r²SCAN run on ZrNb3V8 (space group P3m1) finished: principal EFG component Vzz at the Zr site = 1.93 ×10²¹ V/m², quadrupole asymmetry parameter for zirconium = 0.00, Zr quadrupolar coupling constant CQ (absolute value) = 8.20 MHz, highest zero-field quadrupole resonance frequency of the Zr nuclei = 2.46 MHz
r2SCAN+rVV10 run on P1 Te2 Y3 (space group No. 12) finished: principal EFG component Vzz at the P site = 0.13 ×10²¹ V/m², quadrupole asymmetry parameter for phosphorus = 0.36
r2SCAN+rVV10 run on C5H4BrCl2CuN (space group C2/c) finished: principal EFG component Vzz at the N site = -5.19 ×10²¹ V/m², quadrupole asymmetry parameter for nitrogen = 0.19, N quadrupolar coupling constant CQ (absolute value) = 2.57 MHz, highest zero-field quadrupole resonance frequency of the N nuclei = 2.05 MHz, principal EFG component Vzz at the Cu site = -13.5 ×10²¹ V/m², quadrupole asymmetry parameter for copper = 0.05
r2SCAN+rVV10 run on Ba2SiPo2S2 (space group P21/m) finished: principal EFG component Vzz at the Si site = 1.12 ×10²¹ V/m², quadrupole asymmetry parameter for silicon = 0.19, principal EFG component Vzz at the S site = 9.90 ×10²¹ V/m², quadrupole asymmetry parameter for sulfur = 0.06, S quadrupolar coupling constant CQ (absolute value) = 16.6 MHz, highest zero-field quadrupole resonance frequency of the S nuclei = 8.31 MHz